DFT results

We ran r²SCAN on NaBO₂ [Cmc2₁] and found that its lowest optical-branch frequency at the BZ center (negative for an imaginary mode) is 47.06 cm⁻¹.